Calculated properties

tetragonal Ga2Te5 (space group #87), substitutional Zn on the Ga site (Zn_{Ga}), 12.5% Zn by r²SCAN -> a 8.058 Å, length of lattice vector c 6.950 Å, doped-site bond distance d_avg, averaged over the 4 nearest neighbours 2.667 Å, change in cell volume per atom -1.805 %
tetragonal Tl2SeI4 (space group #139) by HSE06 -> a 8.160 Å, length of lattice vector c 9.174 Å, density ρ 5.412 g cm⁻³, mean nearest-neighbour (NN) spacing 3.050 Å, min. internuclear distance 2.796 Å
KH (space group Fm-3m), Na substituting for K, 1 in 16 by r²SCAN -> a 5.607 Å, doped-site bond distance d_avg, averaged over the 6 nearest neighbours 2.654 Å, change in cell volume per atom -2.440 %
tetragonal Sc5Al3 (space group #123) by r²SCAN -> a 3.126 Å, length of lattice vector c 16.98 Å
monoclinic CdHgZn2Se4 (space group #6), substitutional Cu on the Hg site (Cu_{Hg}), 1 in 4 by r²SCAN -> a 6.874 Å, unit cell dimension b 4.113 Å, length of lattice vector c 7.134 Å, doped-site bond distance d_avg, averaged over the 4 nearest neighbours 2.403 Å, change in cell volume per atom -2.376 %
tetragonal Hg2SiTe4 (space group #82), substitutional Al on the Si site (Al_{Si}), 1 in 5 by r²SCAN -> a 6.140 Å, length of lattice vector c 12.28 Å, doped-site bond distance d_avg, averaged over the 4 nearest neighbours 2.628 Å, change in cell volume per atom 0.061 %
orthorhombic Sb2Se3 (space group Pnma), I substituting for Se (3-fold site), 1 in 24 by r2SCAN+D3(BJ) -> a 12.01 Å, unit cell dimension b 4.047 Å, length of lattice vector c 11.60 Å, doped-site bond distance d_avg, averaged over the 3 nearest neighbours 3.157 Å, change in cell volume per atom 2.119 %
hexagonal Ti10Al3Sb3 (space group #189), substitutional Sn on the Sb site (Sn_{Sb}), 1 in 6 by r²SCAN -> a 7.870 Å, length of lattice vector c 5.310 Å, doped-site bond distance d_avg, averaged over the 11 nearest neighbours 2.868 Å, change in cell volume per atom 0.182 %
tetragonal YZrBi (space group #139) by r²SCAN -> a 4.333 Å, length of lattice vector c 16.98 Å, density ρ 8.107 g cm⁻³, mean nearest-neighbour (NN) spacing 3.117 Å, average bond length from Bi to its 9 closest atoms 3.153 Å
kesterite Cu2ZnGeTe4, substitutional Hf on the Cu site (Hf_{Cu}) (site 2 of 2), 1 in 8 by r²SCAN -> a 6.105 Å, length of lattice vector c 12.15 Å, doped-site bond distance d_avg, averaged over the 4 nearest neighbours 2.725 Å, change in cell volume per atom 4.128 %
tetragonal BaRhPtIn2 (space group #129) by r²SCAN -> a 4.692 Å, length of lattice vector c 10.89 Å, density ρ 9.206 g cm⁻³, mean nearest-neighbour (NN) spacing 2.857 Å, min. internuclear distance 2.668 Å
rhombohedral Mg2Zn3SSe4 (space group #160) by r²SCAN -> a 4.035 Å, length of lattice vector c 49.81 Å
rhombohedral Na2PbMnCl6 (space group #146) by HSE06 -> a 6.970 Å, length of lattice vector c 18.74 Å
Pt3TeS2Se3 (space group P3m1) by r2SCAN+D3(BJ) -> a 3.715 Å, length of lattice vector c 15.71 Å
tetragonal IrRh2Zn (space group #139), substitutional Ni on the Ir site (Ni_{Ir}), 1 in 8 by r²SCAN -> a 3.815 Å, length of lattice vector c 7.512 Å, doped-site bond distance d_avg, averaged over the 12 nearest neighbours 2.664 Å, change in cell volume per atom -0.702 %
triclinic Ba2SrIn2As4 (space group #2), substitutional Sb on the As site (Sb_{As}) (3-fold site), 1 in 16 by r²SCAN -> a 4.375 Å, unit cell dimension b 7.961 Å, length of lattice vector c 8.697 Å, doped-site bond distance d_avg, averaged over the 3 nearest neighbours 2.924 Å, change in cell volume per atom 1.161 %
tetragonal Y2Sc2CSb2 (space group #139) by r²SCAN -> a 4.491 Å, length of lattice vector c 15.69 Å, density ρ 5.494 g cm⁻³, mean nearest-neighbour (NN) spacing 2.573 Å, min. internuclear distance 2.245 Å
tetragonal LaRuGeSi2 (space group #107), substitutional Sr on the La site (Sr_{La}), 1 in 9 by r²SCAN -> a 4.293 Å, length of lattice vector c 10.16 Å, doped-site bond distance d_avg, averaged over the 17 nearest neighbours 3.325 Å, change in cell volume per atom 0.066 %
triclinic Sn3Ge3Se2Te4 (space group #1), substitutional Ga on the Ge site (Ga_{Ge}) (site 3 of 3), 1 in 6 by rVV10 -> a 4.343 Å, unit cell dimension b 7.450 Å, length of lattice vector c 11.90 Å, doped-site bond distance d_avg, averaged over the 6 nearest neighbours 3.090 Å, change in cell volume per atom -0.908 %
Ti3Ag4 (space group I4/mmm) by r²SCAN -> a 3.315 Å, length of lattice vector c 21.52 Å, density ρ 8.077 g cm⁻³, mean nearest-neighbour (NN) spacing 2.792 Å, average bond length from Ti to its 14 closest atoms 2.991 Å
Pd2AgSb (space group Fm-3m) by r²SCAN -> a 6.493 Å, density ρ 10.74 g cm⁻³, mean nearest-neighbour (NN) spacing 2.811 Å, min. internuclear distance 2.811 Å
monoclinic In2GaAl3Sb6 (space group #3), substitutional Mg on the In site (Mg_{In}), 1 in 4 by r²SCAN -> a 6.258 Å, unit cell dimension b 6.303 Å, length of lattice vector c 9.958 Å, doped-site bond distance d_avg, averaged over the 4 nearest neighbours 2.772 Å, change in cell volume per atom -0.397 %
rhombohedral Ta4Mo2RuCo (space group #166) by r²SCAN -> a 4.478 Å, length of lattice vector c 21.94 Å
HfTaSe2Te2 (space group P2/m), Lu substituting for Hf, 1 in 4 by r2SCAN+D3(BJ) -> a 6.518 Å, unit cell dimension b 3.725 Å, length of lattice vector c 6.583 Å, doped-site bond distance d_avg, averaged over the 6 nearest neighbours 2.804 Å, change in cell volume per atom 1.483 %